Simulation summary

When a surface Cu atom (bonded to 9 Cu, and to N of the adsorbate; 0.1 Å above the adsorbate-free surface's top heavy atom) beside intact adsorbed SiH3(NMe2) on adsorbate-free Cu(111) (areal coverage of 1.14 per square nanometer) is calculated with PBEsol ΔSCF on r2SCAN+rVV10 geometries (remark: its lab check passed, but had no case like this), the Cu 2p3/2 core-level binding energy relative to E_F (calibrated against one experimental peak) is 932.62 eV and the Cu 2p3/2 binding energy shift relative to the substrate peak is -0.19 eV.
When the O atom (of those within 4 Å) whose 1s level changes most at interstitial H (charge -1) in gallium zinc oxide (amorphous, 1 Ga per 5 Zn) is calculated with LAK ΔSCF on r2SCAN geometries (remark: not checked against measurements; a learned potential made the glass; some sites include a lasting rearrangement of the glass; most sites probably have a lower form), the site-to-site variation (1σ) in the O 1s core-level shift across 27 sites is 0.48 eV.
When substitutional Au on the Ga site (Au_Ga) in β-Ga2O3 (space group C2/m) (Ga site with 6 O ligands, mean bond length 2.00 Å, net spin moment 1 μB when the charge is -1 and 0 μB when it is -2) is calculated with r2SCAN + one-dimensional multiphonon theory with HSE06 coupling (remark: it has rearranged away from the named sites; one vibration describes it poorly; the host also self-traps holes; other routes probably dominate; such values missed their lab check badly, and real capture can be far faster), the hole trapping cross-section at room temperature, direct multiphonon mechanism, trap charge -2 before capture is 1.7e-18 cm².
When the gas-phase dissociative ionization e⁻ + LaCl2(OEt) → LaCl(OEt) + Cl⁺ + 2 e⁻ is calculated with r2SCAN-D4//ωB97X-D3(BJ) (remark: not checked against measurements), the thermodynamic threshold energy at 0 K is 18.28 eV.
When Ta_1 on W(211) is calculated with PBEsol, the d_TS(ad–W), shortest, lowest-barrier hop is 2.46 Å, the perpendicular height at the transition state for the most favourable hop, referenced to the clean surface's highest atom is 1.16 Å, the atoms-in-molecules (AIM) charge at the saddle point of the minimum-barrier hop is 0.29 e and the abs(m_s) of the adatom from Hirshfeld partitioning, saddle point of the lowest-barrier hop is 0.00 Bohr magnetons.
When chlorine-doped 2H-WSe2 (P63/mmc) at a doping concentration of 2.0×10²¹ cm⁻³ (6.25% of Se sites) (periodically doped layered bulk, dopants neutral, r2SCAN+rVV10 cell kept as before doping) is calculated with r2SCAN on r2SCAN+rVV10 geometries (remark: the same calculation in HSE06 missed its lab check), the relative change in optical effective mass due to spin-orbit coupling for the undoped host with rigid bands at the same electron density is 14 %.
When substitutional Y on the Hf site complexed with interstitial Cu (Y_Hf–Cu_i) in monoclinic HfO2 (charge -1, spin 1/2, about C1 symmetry, nucleus: Hf with 7 O at 2.02 to 2.32 Å and 1 Cu at 2.57 Å, 2.57 Å from the atom with the most spin) is calculated with DD-PBE0 on HSE06 geometries (remark: hardly checked against measurements for such a metal; this charge is never the stable one; the orbital term is left out, and may be large; the isotropic part lacks core polarization), the Hf-177 isotropic HFCC is 28.7 MHz and the ¹⁷⁷Hf anisotropic hyperfine parameter b (A∥ = a + 2b) is 7.62 MHz.
We ran PBEsol on the solute Co on the (0001) surface of hexagonal Ru (space group P63/mmc) (unreconstructed vicinal (01-19) surface, close-packed A-type step (square microfacet), alternating A and B steps, average terrace width 10.5 Å, one Co per 8.1 Å of step length, relative to Co substituting for a surface-layer Ru atom at the terrace center) (remark: not checked against measurements) and found that its site energy for substitution of a step-edge Ru atom is -0.27 eV, its site energy E_site of an impurity substituting for an outermost-layer Ru atom at the bottom of the step is 0.13 eV, its site energy as a step-attached adatom (extra Ru atom referenced to the bulk) is -0.06 eV and its site energy as a terrace adatom (extra Ru atom referenced to the bulk) is 1.01 eV.
We ran r²SCAN on Ge on Si's site at the C core of the Lomer edge dislocation in SiC (space group F-43m) (Burgers vector 1/2⟨110⟩, line along ⟨110⟩, glide plane (001), core structure: 5/7 ring, one defect per 12.3 Å of line) (remark: this method missed its lab check in Si; the crystal between the cell's cores is strongly sheared) and found that its defect–dislocation binding energy at E_F = E_V + 0.34 eV, positive for attraction is 0.60 eV and its defect–dislocation binding energy at E_F = E_V + 1.66 eV, positive for attraction is 0.60 eV.
When an As dangling-bond defect (two Ga back bonds) in the near-interface region of the Al2O3/GaAs(001) stack with As-terminated GaAs (0.7 Å into the GaAs from interface 1, the upper As-terminated (001) face of GaAs against Al2O3, total charge 0, reaction: among the atoms of As• + NH3, a step that breaks As-As, Al-N and N-H and forms As-N, As-H and Al-N) is calculated with HSE06 + transition-state theory with a kT/h prefactor (remark: one path at one site in one model; a more direct path may be much lower; the dangling bond's spin starts on another atom; more than one step, with one saddle converged; not checked against measurements), the common logarithm of the forward rate coefficient in s⁻¹, with zero-point correction, at 125 °C is -18.2, the common logarithm of the forward rate coefficient in s⁻¹, with zero-point correction, at 400 °C is -5.2, the log10 k_−1 (k_−1 in s⁻¹, reverse step, ZPE-corrected) at 125 °C is -10.4 and the log10 k_−1 (k_−1 in s⁻¹, reverse step, ZPE-corrected) at 400 °C is -0.7.
When interstitial Au in Pd2Si (space group P-62m) is calculated with r²SCAN, the net Bader charge of gold is -0.50 e, the Au site moment, m(Au) is 0 Bohr magnetons, the Ω_rel is 21.1 Å3, the shortest gold-silicon distance is 2.51 Å and the shortest gold-palladium distance is 2.63 Å.
When the MoSi2(110) surface step SiCl2(a) → SiCl(a) + Cl(a) (tetragonal phase, Mo/Si-terminated) is calculated with harmonic transition-state theory on r2SCAN+rVV10//rev-vdW-DF2 (remark: the same calculation in rev-vdW-DF2 missed its lab check on barriers), the log₁₀ of the forward rate constant k_f (s⁻¹) at 200 °C is 11.0, the log₁₀ of the forward rate constant k_f (s⁻¹) at 300 °C is 11.3, the log₁₀ of the forward rate constant k_f (s⁻¹) at 400 °C is 11.5, the log₁₀(k_−1/s⁻¹), reverse step, per site with θ = 1 for each reacting adsorbate, T = 300 °C is 8.3 and the log10 of the reactive uptake coefficient per gas-surface collision at T = 300 °C is 0.0.
We ran rev-vdW-DF2 on the reaction Ni(iPr-amd)2* → Ni(CH3CH(CH3)NC(CH3)NC(CH3)CH3)(iPr-amd)* + H* on Al/Ni-terminated NiAl(110) precovered with 0.6 iPr-amd per nm² (1.64 nm² cell, iPr-amd: N,N'-diisopropylacetamidinate) (remark: this method missed its lab check on clean surfaces' barriers; the clean surface was searched harder than the layer; it binds differently on the clean surface) and found that its ΔE_a,app (covered − clean), with gas-phase reference states is 0.62 eV.
When the amorphous phase of Ni48Al12C40 (prepared by the melt-quenching technique) is calculated with PBEsol (remark: some light atoms bonded to each other; not fully relaxed; a learned potential made the glass), the density of states at the Fermi level is 0.41 states/(eV atom).
When substitutional Pd on the Sb site (Pd_Sb) in monoclinic BiSbTe3 (space group P2/m) (ordered phase of the alloy) is calculated with DD-RSH-CAM (remark: a further charge may be stable; this method missed its lab check), the most positive thermodynamically stable charge state is 0.00 e.
We ran rev-vdW-DF2 on the reaction (Cp)* → cyclo[CCHCHCHCH]* + H* on Si-terminated NiSi2(111) precovered with 5.2 CH3 per nm² (periodic surface cell of 1.15 square nanometres) (remark: this method missed its lab check on clean surfaces' barriers) and found that its activation energy (E_a) relative to the adsorbed reactant state is 1.25 eV, its E_a,rev (from separately adsorbed products) is 1.23 eV and its ΔE_a,app (covered − clean), with gas-phase reference states is 0.53 eV.
We ran RPBE//rev-vdW-DF2 on the surface reaction Rh(acac)3(ads) → Rh(acac)2(ads) + acac(ads) on Rh(111) at an initial Al coverage of 11.4 nm⁻² (1.57 nm² cell, acac: acetylacetonate) (remark: the surface itself rearranges; the layer has a lower arrangement that the search missed; the barrier may be far too high, as the path may not begin at the reactant's lowest pose; the search may have missed a lower arrangement of the layer; the path may rise further; only an estimate, as no saddle converged; further bonds break past the saddle) and found that its activation energy (E_a) relative to the adsorbed reactant state is 1.00 eV.
When the band of the Si-H stretch of SiH3 bonded to C (the higher in wavenumber of 2 such; one mode per cell) at the reacting site after the step SiH4(g) → SiH3* + H* (at the two atoms of one dimer (bare Si and bare C)) on bare Si(001) slab with the (2×1) reconstruction (slab model with a cell area of 2.4 nm²) is calculated with rev-vdW-DF2 (remark: another conformer than in r2SCAN+rVV10; the product may have lower forms), the harmonic normal-mode frequency is 2145 cm^-1.
When gaseous PCl2(OSiMe3) (name: dichloro(trimethylsiloxy)phosphine) is calculated with G0W0@ωB97X-D3(BJ)//ωB97X-D3(BJ), the electron binding energy of occupied level 7, numbered downward from the highest with degenerate levels taken together is 13.0 eV, the electron binding energy of occupied level 8, numbered downward from the highest with degenerate levels taken together is 13.9 eV, the electron binding energy of occupied level 9, numbered downward from the highest with degenerate levels taken together is 14.3 eV, the electron binding energy of occupied level 10, numbered downward from the highest with degenerate levels taken together is 14.7 eV, the electron binding energy of occupied level 11, numbered downward from the highest with degenerate levels taken together is 15.2 eV and the electron binding energy of occupied level 12, numbered downward from the highest with degenerate levels taken together is 15.3 eV.
We ran HSE06 on r2SCAN geometries on an O atom (bonded to 1 In and 2 Ga at 1.87 to 2.18 Å) in indium gallium oxide (amorphous, 2 In per 1 Ga) (melt-quench model no. 6, without defects) (remark: such values missed their lab check; a learned potential made the glass) and found that its ¹⁷O C_Q is 6.15 MHz.
When the Hf_Zr defect 4.6 Å beneath the Si-terminated (021) surface of ZrSi2 (lattice constants c < a < b) is calculated with rev-vdW-DF2, the height of Hf relative to the top atomic plane of the clean surface is -4.63 Å, the distance of Hf from the ideal lattice position is 0.00 Å, the shortest Hf–Si distance is 2.70 Å, the Bader effective charge of Hf is 1.28 e and the maximum host-atom displacement is 0.02 Å.
We ran PBEsol on the band of the wag of SH2 bonded to Zn (mixed with the rock of SH2 bonded to Zn; the lower in wavenumber of 2 such; one mode per cell) at the reacting site after the step S-H* + HfCl4 → S-HfCl3* + HCl on ZB ZnS(110) at a coverage of 1 H2S per top-layer Zn (2/3 as H2S*, 1/3 as SH* + H*) (slab model with a cell area of 1.2 nm²) (remark: not checked against measurements; the product may have lower forms; rough, from few k-points) and found that its I_IR per cell (in-plane, x + y) is 14 km/mol.
When the dissociation of adsorbed SiCl4 into adsorbed SiCl3 and Cl on the O-covered, Si-terminated Mo3Si(110) surface (8.9 O nm⁻²) (periodic surface cell of 1.35 square nanometres) is calculated with optB88-vdW//rev-vdW-DF2 (remark: the same calculation in rev-vdW-DF2 missed its lab check on clean surfaces' barriers; the layer has a lower arrangement that the search missed; the layer rearranges into a higher form than its reference, and a lower one may exist; the clean surface's value is doubtful), the ΔE_a,app (covered − clean), with gas-phase reference states is 0.90 eV.
We ran r2SCAN+rVV10 on one Cl atom on free-standing monolayer h-BN with a four-vacancy pore of one removed N and its three neighbours, its 6 rim atoms exchanged for O (activated complex for permeation) and found that its calculated E_gap(Γ) for a sheet supercell of 68 atoms is 1.09 eV.